Computed values

An O atom (bonded to 4 In; 3.56 Å from the defect) at an O vacancy holding one H (charge -1; as H on metal; the missing O was bonded to 1 In and 2 Ga; nearest metals Ga at 1.9 Å, Ga at 2.0 Å, In at 2.3 Å, In at 3.0 Å and Zn at 3.5 Å) in amorphous In-Ga-Zn oxide (In:Ga:Zn = 2:1:1) was studied in LAK on r²SCAN geometries (remark: such values missed their lab check; a learned potential made the glass; it may ionize in a larger cell; metals trap two of the electrons, and in HSE06 such forms are almost never as stable as charge +1), where its nuclear quadrupole coupling constant C_Q of ¹⁷O equals 1.28 MHz.
Within HSE06, an As–Be defect pair (As_C–Be_C) in carbon (C) (space group Fd-3m) (ground-state configuration in each charge state) is found to have a relaxation volume in charge state 0 of 12.7 Å³, a biaxial strain coefficient of the formation energy, (001) plane, tensile strain positive, charge state q = 0 of -655 meV/%, a rate of change of the formation energy with uniaxial-stress tensile strain along [110], q = 0, lowest value over orientations of -399 meV/% and a maximum ∂E_form/∂ε over orientations, uniaxial tension along [110] with lateral relaxation, charge state 0 of -250 meV/%.
Within ωB97M-V//ωB97X-D3(BJ), vapor-phase GeH2 insertion into a bond of SiH2Cl2 producing GeH2ClSiH2Cl is found to have a reaction enthalpy ΔH_r (298 K) of -136.5 kJ mol⁻¹, a ΔG_rxn (100 °C, 1 bar) of -80.9 kJ mol⁻¹, a ΔG_rxn (200 °C, 1 bar) of -65.4 kJ mol⁻¹, a ΔG_rxn (300 °C, 1 bar) of -49.9 kJ mol⁻¹ and a ΔG_rxn (400 °C, 1 bar) of -34.5 kJ mol⁻¹.
Within DD-PBE0 on HSE06 geometries, a C–Li defect pair (C_O–Li_i) in β-gallium oxide (charge 0, spin 1/2, on the O site with 4 Ga at a mean 2.01 Å, about C1 symmetry, nucleus: C with 4 Ga at 1.92 to 2.23 Å and 1 Li at 2.17 Å, part of the defect and with the most spin) (remark: this charge is never the stable one) is found to have a ¹³C Fermi contact term a of 44.0 MHz, an anisotropic ¹³C HFC A_aniso (A∥ = A_iso + 2A_aniso) of 59.4 MHz and a spin density integrated over the atom's Voronoi cell of 0.682 electrons.
A Zn atom (bonded to 4 O; 2.69 Å from the defect) at interstitial H (charge -1; as a hydroxyl; nearest metals Ga at 2.3 Å, Zn at 2.6 Å, Zn at 2.7 Å, Ga at 2.7 Å and Ga at 3.4 Å) in a-Ga-Zn-O (cation ratio Ga:Zn = 1:5) was studied in LAK on r²SCAN geometries (remark: such values missed their lab check; a learned potential made the glass; metals trap two of the electrons, and in HSE06 such forms are almost never as stable as charge +1; the sign means little, as η is near 1), where its ⁶⁷Zn NMR quadrupolar coupling parameter C_Q equals 23.8 MHz.
the reaction Ru(tmm)(CO)3* → Ru(CH2C(CH)CH2)(CO)3* + H* on Al-terminated RuAl(100) precovered with 22.3 Ru per nm² (1.61 nm² cell, tmm: trimethylenemethane) was studied in harmonic transition-state theory on r²SCAN+rVV10//rev-vdW-DF2 (remark: the same calculation in rev-vdW-DF2 missed its lab check on clean surfaces' barriers; an adsorbed state may be short-lived; it may split as it lands; the program warned about an electronic state; the search may have missed a lower arrangement of the layer; may be too fast, as any rise to the separated fragments isn't counted), where its log10 of the forward rate coefficient in s⁻¹ at 200 °C equals 9.7, its log10 of the forward rate coefficient in s⁻¹ at 300 °C equals 10.3 and its log10 of the forward rate coefficient in s⁻¹ at 400 °C equals 10.7.
ZrO2 (polar orthorhombic, No. 29) doped with Ba and Mo on 3.12% and 3.12% of the cation sites respectively (stress-free, one Zr30BaMoO64 SQS, monodomain, 1 = long axis, 3 = polarization direction with fluorite as the nonpolar reference) was studied in r2SCAN (remark: not checked against measurements), where its d33,f piezo coefficient of a clamped thin film (c-axis direction) equals -7.01 pm/V.
Within RPBE, Cu diffusion in bulk Ru (remark: the same calculation in r2SCAN missed its lab check) is found to have a Cu_Ru–V_Ru pair migration barrier of 1.98 eV.
An N atom (bonded to H, C and Si) of intact adsorbed SiH2(NHtBu)2 on amorphous InGaZnO4 surface at a coverage of 6.9 OH per nm² (coverage 0.43 × 10¹⁴ cm⁻²) was studied in PBEsol ΔSCF on r²SCAN+rVV10 geometries (remark: not checked against measurements; one small patch, and a learned potential made the glass; the surface is metastable, as it has a lower form; a bond of the surface opens), where its core-level N 1s binding-energy shift (relative to N bonded to H, C and Si in gaseous SiH2(NHtBu)2) equals -1.11 eV.
Within ωB97X-D3(BJ), the transition state of the gas-phase reaction CoCp2 + Si(OCH3)(OSiH3)3 → Co(CH3O)Cp + Si(OSiH3)3(cyclo[CHCHCHCHCH]) (quartet path; second reactant: a molecular model of a methoxy group; surface modeled: silica) (remark: another of the model's groups binds in the highest saddle, which may lie too low) is found to have a length of the breaking Co–C bond of 2.23 Å, a MBO(Co–C) for the breaking bond of 0.79, a length of the breaking Si–O bond of 1.70 Å, a MBO(Si–O) for the breaking bond of 0.85, a r(Co–O) for the bond being formed of 2.02 Å and a Mayer bond order of the incipient Co···O bond of 0.30.
Within r2SCAN, a Zn atom (bonded to 4 O; 3.38 Å from the defect) at interstitial H (charge -1; as H on metal; nearest metals Zn at 1.7 Å, In at 2.0 Å, Ga at 3.0 Å, In at 3.3 Å and Zn at 3.4 Å) in amorphous In-Ga-Zn oxide (In:Ga:Zn = 3:2:1) (remark: not checked against measurements; a learned potential made the glass; usually not the lowest form at this charge; includes a lasting rearrangement of the glass; without the cell's charged background, about 0.2 eV higher per unit of positive charge; with the core hole its sign may differ) is found to have an initial-state Zn 1s binding energy relative to the average for zinc in the defect-free film of -0.37 eV and a ΔE_B(Zn 1s, initial state) with respect to the same site in the defect-free cell of 0.20 eV.
antipolar orthorhombic (Pbca) Hf0.5Zr0.5O2 doped with 3.12 cat.% Sr, charge-compensated by oxygen vacancies on 1.56% of the O sites (on a (001) polar-phase template at +1% epitaxial strain, in its own energetically favored orientation, one Zr16Hf15SrO63 quasirandom configuration) was studied in PBEsol (remark: not checked against measurements), where its smallest of the three pseudocubic lattice parameters equals 4.987 Å, its intermediate-length cell edge in the pseudocubic setting equals 5.090 Å and its long-axis lattice parameter of the pseudocubic cell equals 5.305 Å.
an added oxygen atom in amorphous Pd80Si20 (in one cell, at the highest saddle of the easiest endless path, with nearby atoms Si 1.73, Si 1.96, Pd 2.24, Pd 2.26, Pd 2.32 Å away, without zero-point energy) was studied in r2SCAN (remark: not checked against measurements; for H in metallic glasses such barriers are mostly above the measured ones; a learned potential made the glass), where its permeation activation energy (per atom, referenced to gas-phase triplet O2) equals 0.40 eV and its E_a,diff equals 1.31 eV.
A Zn substitutional on Si in 4H-silicon carbide (at a hexagonal (h) Si lattice site, total spin moment 1 μB in the -1 charge state and 0 μB in the -2 charge state) was studied in HSE06, where its E(-1/-2) - E_VBM equals 1.25 eV and its E_CBM - E(-1/-2) equals 1.89 eV.
the Si(OH)3-Si(SiH3)(GeH3)2 + HF reaction in water (Si-Si cleavage, SiGe cluster model) (3 extra explicit H2O, [etchant] = 1 M, associative pathway) was studied in ωB97M-V/SMD//B3LYP-D4 (remark: this method missed its lab check), where its electronic energy of the post-reaction complex with respect to the separated reactants equals -159.8 kJ mol⁻¹.
Within r²SCAN on r²SCAN+rVV10 geometries, a T-phase (P42/nmc) HfO2 (112) film with 8 layers of metal ions and vacuum on both sides (3 O replaced with 3 NH per face per 36 Å² surface unit cell, indices based on a 3.6 × 3.6 × 5.2 Å unit cell) (remark: not checked against measurements; the bare film is only metastable) is found to have a reaction energy relative to the bare film per O replaced by NH, with NH3 consumed and H2O released (negative if favorable) of 0.816 eV.
Within optB88-vdW//rev-vdW-DF2, the reaction Cu(hfac)(cod)(g) + 11/2 O3(g) → Cu(s) + cod(g) + 5/4 CF4(g) + 15/4 CO2(g) + 11/2 O2(g) + HF(g) (cod: 1,5-cyclooctadiene, hfac: hexafluoroacetylacetonate) (remark: this method missed its lab check, putting depositions too far uphill) is found to have a reaction energy (electronic) of -19.96 eV, a reaction free energy at 200 °C with each gas at 1 bar of -24.21 eV, a reaction free energy at 300 °C with each gas at 1 bar of -25.08 eV and a reaction free energy at 400 °C with each gas at 1 bar of -25.93 eV.
Within r²SCAN+rVV10, a short-circuited CoSi2(001)/Hf0.5Zr0.5O2(001)/CoSi2(001) capacitor with a ferroelectric Pca2_1 film and Si-terminated electrodes (8 cation planes thick, ordered alloy, fluorite-type CoSi2 strained to fit the film, abrupt single-domain model, polarization counted from cubic fluorite, with 1/2 O added and 1/2 H added for each outermost cation at its top interface, polarized away from the top interface) (remark: not checked against measurements; the electrode is strained by up to 5.1%; an electrode reconstructed; includes any change in the interface's reconstruction) is found to have a hydroxylation energy of the stoichiometric interface relative to O2 and H2 at 0 K, uncorrected of -4.73 eV per OH added.
acidic In–P hydrolysis (cluster: In(OH)2(H2O)-PH2, model for: InP, etchant: aq. H3O⁺) (6 additional explicit water molecules, 1 M etchant, hydrolysis) was studied in ωB97M-V/C-PCM//B3LYP-D4 (remark: this method missed its lab check; the change with temperature is unreliable; the metal has fewer neighbors than in many solids, so may react far more easily than its film; the metal may hold too few waters; ωB97M-V's barriers on metals are below measured ones), where its log₁₀(k_TST/s⁻¹) per bond (80 °C, [etchant] = 1 M) equals -1.3 and its log₁₀(k_TST/s⁻¹) per bond (160 °C, [etchant] = 1 M) equals 1.2.
Within r²SCAN+rVV10, ferroelectric orthorhombic (Pca2_1) Hf0.5Zr0.5O2(111) sandwiched between short-circuited Pt(111) electrodes (6 cation planes thick, ordered alloy, fcc Pt strained to fit the film, abrupt single-domain model, polarization counted from cubic fluorite, with Nb in place of all the outermost cations and 1/2 O added for each outermost cation at its top interface, polarized toward the top interface) (remark: not checked against measurements; an electrode reconstructed; rough, as the potential in the film isn't linear; the film became distorted at an interface) is found to have an electric flux density D at mid-thickness of the film of 29.0 μC/cm².
A Hf substitutional on Ga in zincblende gallium phosphide (space group F-43m) (charge 0, spin 1/2, about D2 symmetry, nucleus: P with 4 Ga at 2.35 to 2.36 Å, 5.97 Å from the atom with the most spin, mean of 4 alike) was studied in PBEsol on HSE06 geometries, where its spin density integrated over the atom's Voronoi cell equals 0.004 electrons.
Within r2SCAN, an O atom (bonded to 3 Ga; 3.67 Å from the defect) at an O vacancy (charge +2; the missing O was bonded to 3 Ga; nearest metals Ga at 1.7 Å, Ga at 1.9 Å, Ga at 2.5 Å, Ga at 3.3 Å and Zn at 3.3 Å) in a-Ga-Zn-O (cation ratio Ga:Zn = 2:1) (remark: such values missed their lab check; a learned potential made the glass; includes a lasting rearrangement of the glass) is found to have a nuclear quadrupole coupling constant C_Q of ¹⁷O of 3.73 MHz and an EFG asymmetry parameter η of 0.16.
Within r²SCAN+rVV10, interstitial H near the interface of amorphous HfO2 on monolayer MoS2 (0.4 Å into the monolayer MoS2 from interface 2, bonded to 1 O at charge +1, bonded to 1 Hf at charge -1) (remark: one site in one model; one charge is only metastable; the same calculation in HSE06 missed its lab check) is found to have a (+1/0) charge transition level above the VBM of monolayer MoS2 of 3.75 eV and a (+1/-1) charge transition level above the VBM of monolayer MoS2 of 2.52 eV.
the gas-phase oxygen transfer Rh(acac)(cod) + N2O → RhO(acac)(cod) + N2 (acac: acetylacetonate, cod: 1,5-cyclooctadiene) was studied in PBE0-D3(BJ)//ωB97X-D3(BJ) (remark: the same calculation in ωB97M-V missed its lab check on activation energies; a far lower saddle may exist), where its 298 K activation enthalpy for the triplet channel measured from the separated-reactant asymptote equals 182.3 kJ mol⁻¹.
Within PBEsol ΔSCF on r²SCAN+rVV10 geometries, a surface Zn atom (bonded to 3 O, and to N of the adsorbate; 0.3 Å above the adsorbate-free surface's top heavy atom) beside the adsorbed product of the step SiH2(NEt2)2 → SiH2(NEt2)* + NEt2* on bare wurtzite ZnO(10-10) (coverage 0.75 per nm²) (remark: its lab check passed, but had no case like this; the product may have lower forms) is found to have a Zn 2p3/2 binding energy shift relative to the substrate peak of 0.85 eV.
splitting of chemisorbed CH2N into adsorbed HCN and a hydrogen adatom on Al-terminated Ni2Al3(10-11) was studied in harmonic transition-state theory on RPBE//rev-vdW-DF2, where its log10 of the forward rate coefficient in s⁻¹ at 200 °C equals 0.6, its log10 of the forward rate coefficient in s⁻¹ at 300 °C equals 2.8, its log10 of the forward rate coefficient in s⁻¹ at 400 °C equals 4.4 and its log10 k_b (s⁻¹ per site, unit coverages) at 300 °C equals 3.7.
gaseous Cr(CO)5(NCMe) (name: (acetonitrile)pentacarbonylchromium) was studied in G0W0@ωB97X-D3(BJ)//ωB97X-D3(BJ) (remark: not checked against measurements), where its ionization energy of occupied level 1, counted from the highest, degenerate levels grouped equals 7.1 eV, its ionization energy of occupied level 2, counted from the highest, degenerate levels grouped equals 7.5 eV, its ionization energy of occupied level 3, counted from the highest, degenerate levels grouped equals 13.1 eV, its ionization energy of occupied level 4, counted from the highest, degenerate levels grouped equals 13.4 eV, its ionization energy of occupied level 5, counted from the highest, degenerate levels grouped equals 13.8 eV and its ionization energy of occupied level 6, counted from the highest, degenerate levels grouped equals 13.9 eV.
Within HSE06, interstitial O near the SiO2/Al0.25Ga0.75N interfaces on both polar faces (2.4 Å into the Al0.25Ga0.75N from interface 2, the N face, (000-1), of Al0.25Ga0.75N against SiO2, bonded to 2 Al + 2 Ga at charge +2, bonded to 2 Al + 1 Ga at charge -2) (remark: one site in one model; the defect moves or rebonds away from this site; its depth differs with its charge) is found to have a M_tot (spin) for charge state +1 of 1 μ_B, a d_min of the O atom (bond to Al, q = +1) of 1.830 Å, a net atomic charge on the O atom from IAO population analysis, charge state +1 of -0.83 e and a Hirshfeld spin population of the most spin-polarized atom, N, charge state +1 of 0.57 μ_B.
Within DD-r²SCAN, a vanadium substitutional on Zn in cubic zinc sulfide (total magnetic moment 2 μB for q = +1 and 3 μB for q = 0) (remark: such values missed their lab check) is found to have a lattice relaxation energy in charge state +1, starting from the relaxed structure of charge state 0 of 0.52 eV, a HR factor, q = +1, starting at the q = 0 geometry of 20, a ħΩ (charge +1, +1/0 configuration coordinate) of 25 meV, a lattice relaxation energy in charge state 0, starting from the relaxed structure of charge state +1 of 0.52 eV, a HR factor, q = 0, starting at the q = +1 geometry of 20 and a ħΩ (charge 0, +1/0 configuration coordinate) of 24 meV.
A Hf vacancy in ordered Hf0.5Zr0.5O2 (space group Pc) (total magnetic moment 0 μB for q = 0 and 1 μB for q = -1) was studied in DD-r²SCAN (remark: the same atoms are lower as another defect; a lower electronic state was found; such values missed their lab check), where its vertical emission energy for recombination of a conduction band electron with the defect in charge state 0 equals 0.37 eV.
wurtzite ZnO with Na on 16.7% of the cation sites and B on 16.7% of the cation sites (stress-free, one quasi-random Zn32Na8B8O48 cell) was studied in LDA (remark: the same calculation in r2SCAN+rVV10 missed its lab check), where its ε∞ (E ⊥ c) equals 4.01 and its high-frequency dielectric constant parallel to the c axis equals 4.11.
Within LC-ωPBE-D3(BJ)/SMD//B3LYP-D4, the aqueous oxidation of the Si-Si bond of SiH(OSiH3)2-SiH3 (a cluster model of silicon's native oxide) by H2SO5 (extra explicit H2O: 3, etchant: 1 M and preassociated, oxidation: single-step) (remark: this method missed its lab check) is found to have a largest free energy barrier at 25 °C measured from the reactants or any preceding minimum of 96.2 kJ mol⁻¹ and a log10(k_Eyring/s⁻¹) per bond at 25 °C with 1 mol/L pre-associated etchant of -4.1.